First-principles data

formula	space group	case	theory	remark	result	expt.
ScInSi2Se6	R3, rhombohedral	-	HSE06	-	computed VBM–CBM gap 2.18 eV	-
Ni2B(110) surface	Cmce, orthorhombic	nonmagnetic calculation	r2SCAN	-	surface energy 2.43 J/m^2	-
Nb11WB12	Pm, monoclinic	O_i center	r2SCAN	sensitive to the k-mesh	interstitial oxygen binding energy -0.23 eV	-
NdCo2Al	R-3m, rhombohedral	-	r2SCAN	-	ρ_calc 7.23 g/cc; energy above the convex hull of competing phases 110 meV per atom; N(EF) 0.67 per eV per atom	-
Zn2Hf4N3	P6_3/mmc, hexagonal	-	r2SCAN	-	bulk modulus K 175 GPa	-
CaMnSi(001) surface	P4/nmm, tetragonal	-	RPBE	-	ΔE_N (RPBE) -0.06 eV	-
rock-salt ScP	Fm-3m	-	r2SCAN	-	ρ_calc 3.35 g/cc; energy above the convex hull of competing phases -268 meV per atom; crystal binding energy relative to isolated atoms 5.40 eV per atom; N(EF) 0.10 per eV per atom	density = 3.365 g/cm³ (NaCl type, powder, x-ray density), cohesive energy = 1062 kJ/mol (heats of formation)
Ba3Sc4O9(01-12) surface	R-3, rhombohedral	-	r2SCAN	-	ionization potential (IP) 4.29 eV	-